When neutral antisite Nb on the W sublattice (Nb(W)) (site 2 of 3) in ordered Ta0.2Nb0.8W (P4/mmm) (40-atom cell) is calculated with PBEsol, the density of states within about 0.4 eV of the Fermi energy is 0.740 states/eV per atom.
We ran mTASK on Co3Ir3MoTa (Amm2) (remark: doubtful: the cells may be in different spin or electronic states, so their differences needn't come from the stated change) and found that its density of states within about 0.4 eV of the Fermi energy is 0.673 states/eV per atom.
We ran PBEsol on Ru2GaP (P4/mmm) and found that its density of states within about 0.4 eV of the Fermi energy is 0.269 states/eV per atom.
When a neutral C vacancy defect (Vac(C)) (site 1 of 3) in CGe2Si (Pm) (24-atom cell) is calculated with optB88-vdW, the density of states within about 0.4 eV of the Fermi energy is 0.158 states/eV per atom.
We ran HSE06 on Ba6N6OOs2 (R-3) and found that its density of states within about 0.4 eV of the Fermi energy is 0.266 states/eV per atom and its electron spin polarization in an energy window around EF is 79.74 %.
We ran PBEsol on a Zn dopant on an In site (Zn(In)) in InSc4Se6 (P2_1/m) (1 in 4) and found that its density of states within about 0.4 eV of the Fermi energy is 0.338 states/eV per atom.
When neutral H in an interstitial position (H(i)) in CsF6HgRb (P3m1) (27-atom cell) is calculated with LDA (remark: doubtful: the cells may differ in a second way, such as a distortion that only some of them made, so their differences needn't come from the stated change), the density of states within about 0.4 eV of the Fermi energy is 0.588 states/eV per atom.
We ran r2SCAN+SOC on a neutral Cu vacancy defect (Vac(Cu)) in CuNi4Zr (F-43m) (24-atom cell) and found that its density of states within about 0.4 eV of the Fermi energy is 0.716 states/eV per atom.